Calculated properties

Sb4SnGe7 in P2 was studied in DFT (PBEsol), where its density of states within about 0.4 eV of the Fermi level equals 0.447 states/eV per atom.